- cubic AlN (space group Fm-3m, #225), C substituting for N, 3.7% C doping: PBE0+D3(BJ)-ATM (remark: doubtful) total magnetization of the cell 1 μB, largest single-site spin moment (m$_{max}$) 0.303 μB
- rhombohedral ScBiAl$_{2}$O$_{6}$ (space group R3, #146), Ge substituting for Bi, 1 out of 4: mBJ total magnetization of the cell 1 μB, largest single-site spin moment (m$_{max}$) 0.437 μB
- NaOH, P substituting for O in a sheet, 25% P doping: DFT (PBE) total magnetization of the cell 1 μB, largest single-site spin moment (m$_{max}$) 0.085 μB
- rhombohedral Ga$_{7}$Te$_{10}$ (space group R32, #155), neutral vacant Ga site (site 1 of 3), 34-site supercell: DFT (PBE) total magnetization of the cell 1 μB, largest single-site spin moment (m$_{max}$) 0.050 μB
- rhombohedral ordered AlSe$_{0.5}$S$_{0.5}$ (space group R3m, #160), neutral interstitial Al, 28-site supercell: PBE+D3 total magnetization of the cell 0.966 μB, largest single-site spin moment (m$_{max}$) 0.127 μB
- orthorhombic CdInAlO$_{4}$ (space group Imma, #74), N substituting for O (next to 1 Al, 1 Cd and 2 In), 1 out of 16: mBJ total magnetization of the cell 1 μB, largest single-site spin moment (m$_{max}$) 0.550 μB
- trigonal Mg$_{2}$SiO$_{4}$ (space group P-3m1, #164), Na substituting for Mg (site 1 of 2), 12.5% Na doping: DFT (PBE) total magnetization of the cell 1 μB, largest single-site spin moment (m$_{max}$) 0.168 μB
- trigonal Ge$_{5}$Si (space group P3m1, #156), As substituting for Si (site 2 of 2), 1 out of 6: MS2 (remark: doubtful) total magnetization of the cell 0.003 μB, largest single-site spin moment (m$_{max}$) 0.000 μB
- 1T-HfSe2 (space group P-3m1), Ta substituting for Hf, 1 in 9: DFT (r2SCAN) (remark: doubtful) total magnetization of the cell 0.493 μB, largest single-site spin moment (m$_{max}$) 0.185 μB
- AlAs, Ge substituting for As, 1 out of 27: DFT (LDA) (remark: doubtful) total magnetization of the cell 0.238 μB, largest single-site spin moment (m$_{max}$) 0.069 μB
- rhombohedral ordered Mg$_{0.5}$Zn$_{0.5}$O (space group R3m, #160), Cu substituting for Zn (site 2 of 2), 1 out of 8: PBEsol+U+D3(BJ) total magnetization of the cell 1 μB, largest single-site spin moment (m$_{max}$) 0.554 μB
- trigonal K$_{2}$Sb$_{2}$Al$_{2}$O$_{7}$ (space group P-3m1, #164), Sn substituting for Sb, 1 out of 4: DFT (PBE) total magnetization of the cell 1 μB, largest single-site spin moment (m$_{max}$) 0.111 μB
- rhombohedral ordered Ga$_{0.5}$Al$_{1.5}$O$_{3}$ (space group R3, #146), N substituting for O (site 1 of 2), 1 out of 24: DFT (PBEsol) total magnetization of the cell 1 μB, largest single-site spin moment (m$_{max}$) 0.500 μB
- β-Ge$_{3}$N$_{4}$ (space group P6$_{3}$/m, #176), Al substituting for Ge, 1 out of 12: DFT (PBEsol) (remark: doubtful) total magnetization of the cell 0.001 μB, largest single-site spin moment (m$_{max}$) 0.000 μB
- BaTiO3 (space group C2221), neutral Ti-on-Ba antisite (site 1 of 2), 30-atom cell: DFT (PBE) (remark: doubtful: the moment doesn't fit the electron count, so bands are partly filled on this k-mesh) total magnetization of the cell 1.631 μB, largest single-site spin moment (m$_{max}$) 0.686 μB
- Ba2TiSnO6 (space group Fm-3m), Sb substituting for Sn, 1 in 4: DFT (PBE) (remark: doubtful) total magnetization of the cell 0.406 μB, largest single-site spin moment (m$_{max}$) 0.102 μB
- MoCr2Si6 (space group C222), neutral Si vacancy (next to 2 Cr, 3 Mo and 5 Si), 36-atom cell: DFT (PBE) (remark: doubtful: the moment doesn't fit the electron count, so bands are partly filled on this k-mesh) total magnetization of the cell 3.212 μB, largest single-site spin moment (m$_{max}$) 0.450 μB
- Al6 Ga1 In1 N8 (space group Pm), neutral N vacancy (site 1 of 8), 32-site supercell: DFT (PBE) (remark: doubtful) total magnetization of the cell 0.136 μB, largest single-site spin moment (m$_{max}$) 0.042 μB
- monoclinic In$_{3}$Ga$_{2}$As$_{3}$Sb$_{2}$ (space group Cm, #8), neutral In-on-Sb antisite defect (next to 4 In), 30-site supercell: r2SCAN+D4 (remark: doubtful) total magnetization of the cell 0.444 μB, largest single-site spin moment (m$_{max}$) 0.069 μB
- hexagonal RhAlO$_{3}$ (space group P6$_{3}$/mmc, #194), N substituting for O (4-fold site), 16.7% N doping: DFT (PBE) (remark: doubtful: the moment doesn't fit the electron count, so bands are partly filled on this k-mesh) total magnetization of the cell 0.820 μB, largest single-site spin moment (m$_{max}$) 0.485 μB
- monoclinic LaYNb$_{2}$O$_{8}$ (space group C2, #5), neutral Li at an interstitial site, 24-site supercell: RPBE total magnetization of the cell 0.960 μB, largest single-site spin moment (m$_{max}$) 0.288 μB
- rhombohedral ordered InAs$_{0.5}$Sb$_{0.5}$ (space group R3m, #160), neutral In-on-As antisite defect (site 1 of 2), 32-site supercell: DFT (PBEsol) total magnetization of the cell 0.067 μB, largest single-site spin moment (m$_{max}$) 0.007 μB
- tetragonal K$_{2}$TaNbO$_{6}$ (space group P4/mmm, #123), Cl substituting for O (next to 2 Ta), 8.33% Cl doping: DFT (PBEsol) (remark: doubtful) total magnetization of the cell 0.186 μB, largest single-site spin moment (m$_{max}$) 0.026 μB
- hexagonal Ni$_{3}$Zn$_{2}$O$_{8}$ (space group P6$_{3}$mc, #186), P substituting for O (next to 3 Ni), 1 out of 16: DFT (PBE) (remark: doubtful: the moment doesn't fit the electron count, so bands are partly filled on this k-mesh) total magnetization of the cell 6.442 μB, largest single-site spin moment (m$_{max}$) 0.770 μB
- trigonal GeSiCSn (space group P3m1, #156), neutral vacant Si site (next to 1 C), 32-site supercell: DFT (LDA) (remark: doubtful) total magnetization of the cell 0.122 μB, largest single-site spin moment (m$_{max}$) 0.243 μB
- wurtzite AlP (space group P6$_{3}$mc, #186), neutral vacant P site, 36-site supercell: DFT (LDA) (remark: doubtful) total magnetization of the cell 0.001 μB, largest single-site spin moment (m$_{max}$) 0.000 μB
- trigonal InAl$_{2}$P$_{3}$ (space group P3m1, #156), Pb substituting for Al (site 2 of 2), 1 out of 8: DFT (PBEsol) (remark: doubtful: the moment doesn't fit the electron count, so bands are partly filled on this k-mesh) total magnetization of the cell 0.555 μB, largest single-site spin moment (m$_{max}$) 0.069 μB
- NaBiTi2O6 (space group R3), neutral Bi-on-Ti antisite (6-fold site), 40-atom cell: DFT (PBEsol) total magnetization of the cell 0.944 μB, largest single-site spin moment (m$_{max}$) 0.125 μB
- trigonal In$_{8}$Te$_{3}$Se$_{3}$S$_{2}$ (space group P3m1, #156), Si substituting for In (site 4 of 8), 4.17% Si doping: PBE+D3 (remark: doubtful) total magnetization of the cell 0.098 μB, largest single-site spin moment (m$_{max}$) 0.010 μB
- sinoite (Si$_{2}$N$_{2}$O), neutral vacant N site, 30-site supercell: DFT (PBE) total magnetization of the cell 1 μB, largest single-site spin moment (m$_{max}$) 0.339 μB
- monoclinic SiO$_{2}$ (space group C2, #5), N substituting for O (site 5 of 5), 1 out of 24: DFT (PBEsol) total magnetization of the cell 1 μB, largest single-site spin moment (m$_{max}$) 0.534 μB
- Sc2YInO6 (space group R3), neutral Sc interstitial, 40-atom cell: DFT (PBEsol) total magnetization of the cell 1 μB, largest single-site spin moment (m$_{max}$) 0.130 μB